PBEsol run on rhombohedral NbTa (R-3m) finished: computed E_gap = 0.00 eV
PBEsol run on tetragonal Fe2CoPd5 (P4/mmm) finished: net spin moment = 1.24 Bohr magnetons per atom